Simulation summary

TaRu/β-Ga2O3(001) contact
functional: r²SCAN
interface energy: 0.25 J/m²

ScSi on SiGe(001)
functional: r²SCAN
interface energy: 1.16 J/m²

HfSi2/InP(001) contact
functional: r²SCAN
interface energy: 0.09 J/m²

CoSi/Si(111) contact, with Te segregation
functional: r²SCAN
interface energy: 1.77 J/m²

Ta/GaAs(001) contact
functional: r²SCAN
interface energy: 0.65 J/m²

Pt/GaN(10-10) contact
functional: r²SCAN
interface energy: 1.08 J/m²

PtCoO2/SiGe(001) contact
functional: r²SCAN
interface energy: -3.61 J/m²

Zr2Cu/InP(001) contact
functional: r²SCAN
interface energy: -1.43 J/m²

HfSi/β-Ga2O3(001) contact
functional: r²SCAN
interface energy: -1.73 J/m²

NiSi/Si(110) contact, with Ga segregation
functional: r²SCAN
interface energy: 1.23 J/m²

NbB/Si(001) contact
functional: r²SCAN
interface energy: 1.77 J/m²

Cu/BeTe(001) contact
functional: r²SCAN
interface energy: 1.20 J/m²